According to DD-PBE0 on HSE06 geometries, a complex of nitrogen at the oxygen position and the oxygen vacancy in o-HfO2 (Pca21, No. 29) (charge 0, spin 1/2, on the O site with 3 Hf at a mean 2.10 Å and the O site with 4 Hf at a mean 2.18 Å, about C1 symmetry, nucleus: Hf with 6 O at 2.06 to 2.26 Å and 1 N at 2.14 Å, 6.39 Å from the atom with the most spin) (remark: hardly checked against measurements for such a metal; the electron may be partly the host's own; the orbital term is left out, and may be large; the isotropic part lacks core polarization) has an isotropic hyperfine coupling constant of ¹⁷⁷Hf of 26.9 MHz and a dipolar ¹⁷⁷Hf hyperfine coupling constant T (A∥ = a_iso + 2T) of 0.89 MHz.